Calculated properties

Task: estimate the PBEsol result for an isolated Mn adatom on Rh(111) under 3% biaxial tensile strain.
Answer: nearest-neighbour distance to Rh at the preferred adsorption site 2.43 angstrom, adatom height at the lowest-energy site, relative to the outermost atom of the clean surface 1.76 angstrom, Bader charge at the most stable site 0.61 e, magnitude of the adatom's Hirshfeld magnetic moment (spin only) at the lowest-energy site 4.10 μB and hcp−fcc hollow-site energy difference -0.099 eV

Task: estimate the LC-ωPBE-D3(BJ)/SMD//B3LYP-D4 result for the aqueous reaction HOOCCOOH + Ge(OH)3(OGe(OH)3) → Ge(OH)3(OC(O)(C(O)(OH))) + Ge(OH)4 (in pure water, 1 M undissociated molecules, continuum solvation only) (remark: checked against only a few measurements).
Answer: Gibbs free energy of reaction at 25 °C 5.7 kJ mol⁻¹

Task: estimate the r²SCAN result for Al on Zr's site next to Ge on Zr's site in monoclinic ZrO2 (P21/c) (charge -3, atom: Ge with 3 O at 1.97 to 2.02 Å, part of the defect).
Answer: ground-state Bader charge of Ge 1.39 e

Task: estimate the RPBE on r²SCAN+rVV10 geometries result for a shorted capacitor of wurtzite Al0.67Sc0.33N (0001) between Ti-ended TiN(111) electrodes (8 cation planes thick, ordered alloy with zigzag chains of the rarer cation, rock-salt TiN strained to fit the film, abrupt single-domain model, polarized from bottom to top, with one added H atom in the layer of cation plane 2 from the bottom, one per 55 Å², neutral cell) (remark: not checked against measurements; the electrode is strained by up to 5.6%).
Answer: formation energy of the added H, relative to H2 at 0 K, uncorrected 1.71 eV